Computed values

Task: estimate the DFT (PBEsol) result for a palladium dopant on a platinum site (Pd_Pt) (4-fold site) in La2IrPt3Si4 [P-4m2, tetragonal] (1-in-12 replacement).
Answer: substitution energy E_sub 0.34 eV

Task: estimate the HSE06 hybrid DFT result for Y3Zn [P4/mmm, tetragonal].
Answer: density of states N(E) averaged over approximately E_F ± 0.4 eV 0.975 states/eV per atom